[detailed balance with unit sticking on RPBE//rev-vdW-DF2] HBr adsorbed on Si/Ti-terminated C54-TiSi2(131) (axes a < b < c) (remark: the same calculation in rev-vdW-DF2 missed its lab check on binding energies; some starts fell apart, so it may be short-lived): base-10 logarithm of the desorption rate constant in s⁻¹ at 200 °C = 12.3, base-10 logarithm of the desorption rate constant in s⁻¹ at 300 °C = 12.6, base-10 logarithm of the desorption rate constant in s⁻¹ at 400 °C = 12.8
[detailed balance with unit sticking on rev-vdW-DF2] AlI3 on Al-terminated NiAl(100) (remark: this method missed its lab check on binding energies; some starts fell apart, so it may be short-lived): base-10 logarithm of the desorption rate constant in s⁻¹ at 200 °C = -16.1, base-10 logarithm of the desorption rate constant in s⁻¹ at 300 °C = -10.5, base-10 logarithm of the desorption rate constant in s⁻¹ at 400 °C = -6.6
[detailed balance with unit sticking on r2SCAN+rVV10//rev-vdW-DF2] AlClF2 on the Al-terminated (110) surface of D0₂₃ ZrAl3 (remark: the same calculation in rev-vdW-DF2 missed its lab check on binding energies): base-10 logarithm of the desorption rate constant in s⁻¹ at 200 °C = -9.4, base-10 logarithm of the desorption rate constant in s⁻¹ at 300 °C = -4.8, base-10 logarithm of the desorption rate constant in s⁻¹ at 400 °C = -1.6
[detailed balance with unit sticking on optB88-vdW//rev-vdW-DF2] HF adsorbed on Ir(100) (remark: the same calculation in rev-vdW-DF2 missed its lab check on binding energies): base-10 logarithm of the desorption rate constant in s⁻¹ at 200 °C = 10.9, base-10 logarithm of the desorption rate constant in s⁻¹ at 300 °C = 11.1, base-10 logarithm of the desorption rate constant in s⁻¹ at 400 °C = 11.3
[detailed balance with unit sticking on r2SCAN+rVV10//rev-vdW-DF2] CH3F on Al/Ru-terminated RuAl(110) (remark: the same calculation in rev-vdW-DF2 missed its lab check on binding energies; the slab's lower magnetic state isn't used): base-10 logarithm of the desorption rate constant in s⁻¹ at 200 °C = 10.9, base-10 logarithm of the desorption rate constant in s⁻¹ at 300 °C = 11.5, base-10 logarithm of the desorption rate constant in s⁻¹ at 400 °C = 11.8
[detailed balance with unit sticking on r2SCAN+rVV10//rev-vdW-DF2] SiCl4 adsorbed on Si-terminated ZrSi2(021) (axes c < a < b) (remark: the same calculation in rev-vdW-DF2 missed its lab check on binding energies): base-10 logarithm of the desorption rate constant in s⁻¹ at 200 °C = 12.3, base-10 logarithm of the desorption rate constant in s⁻¹ at 300 °C = 12.8, base-10 logarithm of the desorption rate constant in s⁻¹ at 400 °C = 13.1
[detailed balance with unit sticking on RPBE//rev-vdW-DF2] Al(CH3)Cl2 on η2-CuAl(001) with mixed Al/Cu termination (cell axes ordered b < c < a) (remark: the same calculation in rev-vdW-DF2 missed its lab check on binding energies): base-10 logarithm of the desorption rate constant in s⁻¹ at 200 °C = 4.7, base-10 logarithm of the desorption rate constant in s⁻¹ at 300 °C = 6.9, base-10 logarithm of the desorption rate constant in s⁻¹ at 400 °C = 8.3
[detailed balance with unit sticking on rev-vdW-DF2] Al(CH3)3 adsorbed on Al/Cu-terminated θ-CuAl2(101) (remark: this method missed its lab check on binding energies; some starts fell apart, so it may be short-lived): base-10 logarithm of the desorption rate constant in s⁻¹ at 200 °C = 8.7, base-10 logarithm of the desorption rate constant in s⁻¹ at 300 °C = 10.1, base-10 logarithm of the desorption rate constant in s⁻¹ at 400 °C = 11.1
[detailed balance with unit sticking on rev-vdW-DF2] Zn(C2H5)2/W(110) (remark: this method missed its lab check on binding energies; some starts fell apart, so it may be short-lived): base-10 logarithm of the desorption rate constant in s⁻¹ at 200 °C = -1.8, base-10 logarithm of the desorption rate constant in s⁻¹ at 300 °C = 1.5, base-10 logarithm of the desorption rate constant in s⁻¹ at 400 °C = 3.7
[detailed balance with unit sticking on optB88-vdW//rev-vdW-DF2] Co(CO)3(NO) on Co/Si-terminated CoSi2(110) (remark: the same calculation in rev-vdW-DF2 missed its lab check on binding energies; a bond is so stretched that an adsorbate may be little more than its pieces; a ligand is bound by another atom than usual): base-10 logarithm of the desorption rate constant in s⁻¹ at 200 °C = -6.0, base-10 logarithm of the desorption rate constant in s⁻¹ at 300 °C = -1.7, base-10 logarithm of the desorption rate constant in s⁻¹ at 400 °C = 1.3
[detailed balance with unit sticking on rev-vdW-DF2] AlF3 on Al-terminated Ni2Al3(10-11) (remark: this method missed its lab check on binding energies): base-10 logarithm of the desorption rate constant in s⁻¹ at 200 °C = -10.1, base-10 logarithm of the desorption rate constant in s⁻¹ at 300 °C = -5.5, base-10 logarithm of the desorption rate constant in s⁻¹ at 400 °C = -2.2